| Formula | Space group | Functional | G [GPa] | Young's modulus E [GPa] | Lateral contraction ratio ν | Density [g/cm^3] | Bulk modulus −V(∂P/∂V) [GPa] | Universal anisotropy index A^U |
|---|---|---|---|---|---|---|---|---|
| N1 Ta1 V2 | C2/m, No. 12 | r2SCAN | 120 | 310 | 0.29 | 9.99 | 251 | 0.31 |
| Ge7 Ta10 | P-31m, No. 162 | r2SCAN | 98.6 | 255 | 0.29 | 13.7 | 204 | 0.22 |
| B1 Mg3 Rh3 Zn2 | P-62m, No. 189 | r2SCAN | 67.1 | 172 | 0.28 | 7.06 | 132 | 0.18 |
| Ga1 Mg1 N1 O1 | Pca2_1, No. 29 | r2SCAN | 73.7 | 191 | 0.29 | 4.39 | 154 | 0.09 |
| Ga3 Pt3 Sc1 | R-3, No. 148 | r2SCAN | 61.7 | 163 | 0.32 | 12 | 151 | 0.09 |
| Hf2 Ru3 Y1 | P4/mmm, No. 123 | r2SCAN | 86.2 | 222 | 0.29 | 11.7 | 174 | 0.40 |
| La2Zn4GaSi3 | P-4m2 | r2SCAN | 49.7 | 125 | 0.26 | 6.10 | 85.3 | 0.34 |
| Au4 Bi1 Sb3 | Pm-3m, No. 221 | r2SCAN | 20.5 | 57.3 | 0.39 | 11.9 | 90.0 | 8.3 |